Relaxed structures from a DFT study of an NbOI2-type monolayer of NbOCl2; at -1% biaxial strain

They can include metastable forms, forms that only their symmetry keeps from distorting, and reference structures, such as a clean host or a free molecule. Many lattices were held, and may come from another functional.

A free-standing sheet (4 Cl, 2 Nb and 2 O atoms), relaxed in r2SCAN+rVV10:
8
Lattice="3.8269 0 0 0 6.6134 0 0 0 18" pbc="T T F"
Cl 0.049 0 7.039
Cl 0.049 3.307 7.291
Nb 0.049 1.454 9
O 1.962 1.53 9
O 1.962 5.084 9
Nb 0.049 5.159 9
Cl 0.049 3.307 10.709
Cl 0.049 0 10.961

A free-standing sheet (4 Cl, 2 Nb and 2 O atoms), relaxed in r2SCAN+rVV10:
8
Lattice="3.8269 0 0 0 6.6134 0 0 0 18" pbc="T T F"
Cl 0.026 0 7.073
Cl 0.009 3.306 7.326
Nb 0.119 1.454 9.032
O 1.955 1.531 9.035
O 1.954 5.083 9.031
Nb 0.119 5.159 9.033
Cl 0.009 3.307 10.74
Cl 0.026 0 10.993

A free-standing sheet (4 Cl, 2 Nb and 2 O atoms), relaxed in r2SCAN+rVV10:
8
Lattice="3.8269 0 0 0 6.6134 0 0 0 18" pbc="T T F"
Cl 0.049 0 7.038
Cl 0.049 3.307 7.294
O 1.955 1.523 9
Nb 3.806 1.453 9
O 1.97 5.091 9
Nb 0.118 5.16 9
Cl 0.049 3.307 10.706
Cl 0.049 0 10.962

A free-standing sheet (4 Cl, 2 Nb and 2 O atoms), relaxed in r2SCAN+rVV10 while held at one point of the path of reversal:
8
Lattice="3.8269 0 0 0 6.6134 0 0 0 18" pbc="T T F"
Cl 0.048 0.001 7.071
Cl 0.048 3.306 7.327
O 1.955 1.521 9.035
Nb 3.806 1.454 9.032
O 1.97 5.089 9.031
Nb 0.118 5.161 9.033
Cl 0.048 3.307 10.739
Cl 0.049 0 10.994

A free-standing sheet (4 Cl, 2 Nb and 2 O atoms), relaxed in r2SCAN:
8
Lattice="3.842 0 0 0 6.6453 0 0 0 18" pbc="T T F"
Cl 0.049 0 7.04
Cl 0.049 3.323 7.298
Nb 0.049 1.459 9
O 1.97 1.524 9
O 1.97 5.121 9
Nb 0.049 5.187 9
Cl 0.049 3.323 10.702
Cl 0.049 0 10.96

A free-standing sheet (4 Cl, 2 Nb and 2 O atoms), relaxed in r2SCAN:
8
Lattice="3.842 0 0 0 6.6453 0 0 0 18" pbc="T T F"
Cl 0.022 0 7.075
Cl 0.002 3.322 7.334
Nb 0.134 1.458 9.032
O 1.959 1.526 9.034
O 1.958 5.119 9.031
Nb 0.134 5.187 9.033
Cl 0.002 3.323 10.731
Cl 0.022 0 10.991

A free-standing sheet (4 Cl, 2 Nb and 2 O atoms), relaxed in r2SCAN:
8
Lattice="3.842 0 0 0 6.6453 0 0 0 18" pbc="T T F"
Cl 0.049 0 7.039
Cl 0.049 3.323 7.304
O 1.962 1.512 9
Nb 3.797 1.457 9
O 1.978 5.133 9
Nb 0.143 5.189 9
Cl 0.049 3.323 10.696
Cl 0.049 0 10.961

A free-standing sheet (4 Cl, 2 Nb and 2 O atoms), relaxed in r2SCAN while held at one point of the path of reversal:
8
Lattice="3.842 0 0 0 6.6453 0 0 0 18" pbc="T T F"
Cl 0.049 0.001 7.072
Cl 0.049 3.322 7.336
O 1.962 1.511 9.034
Nb 3.796 1.457 9.032
O 1.978 5.132 9.031
Nb 0.143 5.189 9.033
Cl 0.049 3.323 10.729
Cl 0.049 0 10.994

A free-standing sheet (4 Cl, 2 Nb and 2 O atoms), relaxed in PBEsol:
8
Lattice="3.8297 0 0 0 6.5839 0 0 0 18" pbc="T T F"
Cl 0.049 0 7.059
Cl 0.049 3.292 7.302
Nb 0.049 1.454 9
O 1.964 1.528 9
Nb 0.049 5.13 9
O 1.964 5.055 9
Cl 0.049 3.292 10.698
Cl 0.049 0 10.941

A free-standing sheet (4 Cl, 2 Nb and 2 O atoms), relaxed in PBEsol:
8
Lattice="3.8297 0 0 0 6.5839 0 0 0 18" pbc="T T F"
Cl 0.025 -0.001 7.093
Cl 0.007 3.293 7.337
Nb 0.12 1.454 9.033
O 1.958 1.53 9.029
Nb 0.119 5.129 9.032
O 1.958 5.056 9.036
Cl 0.007 3.291 10.728
Cl 0.025 0 10.973

A free-standing sheet (4 Cl, 2 Nb and 2 O atoms), relaxed in PBEsol:
8
Lattice="3.8297 0 0 0 6.5839 0 0 0 18" pbc="T T F"
Cl 0.049 0 7.058
Cl 0.049 3.292 7.305
O 1.954 1.52 9
Nb 3.81 1.453 9
Nb 0.117 5.131 9
O 1.973 5.064 9
Cl 0.049 3.292 10.695
Cl 0.049 0 10.942

A free-standing sheet (4 Cl, 2 Nb and 2 O atoms), relaxed in PBEsol while held at one point of the path of reversal:
8
Lattice="3.8297 0 0 0 6.5839 0 0 0 18" pbc="T T F"
Cl 0.049 0.001 7.091
Cl 0.049 3.291 7.334
Nb 0.045 1.455 9.032
O 1.963 1.526 9.038
Nb 0.053 5.131 9.033
O 1.964 5.054 9.028
Cl 0.049 3.294 10.731
Cl 0.049 0 10.974

A free-standing sheet (4 Cl, 2 Nb and 2 O atoms), relaxed in LDA:
8
Lattice="3.7829 0 0 0 6.5245 0 0 0 18" pbc="T T F"
Cl 0.048 0.007 7.102
Cl 0.049 3.242 7.336
O 1.94 4.984 8.945
Nb 0.048 1.445 9.023
Nb 0.047 5.079 9.043
O 1.94 1.54 9.121
Cl 0.049 3.282 10.73
Cl 0.048 6.517 10.964

A free-standing sheet (4 Cl, 2 Nb and 2 O atoms), relaxed in LDA:
8
Lattice="3.7829 0 0 0 6.5245 0 0 0 18" pbc="T T F"
Cl 0.048 0 7.07
Cl 0.048 3.262 7.302
Nb 0.049 1.445 9
O 1.94 1.554 9
O 1.939 4.97 9
Nb 0.047 5.08 9
Cl 0.048 3.262 10.698
Cl 0.048 0 10.93
